r²SCAN+rVV10 gives TaKFr<sub>2</sub>Po<sub>4</sub> (I-42m, #121) a mass density of 6.58 g/cc and a SOC-corrected formation energy of -0.614 eV per atom.

r2SCAN gives UIrGa5 (P4/mmm) a mass density of 10.2 g/cc.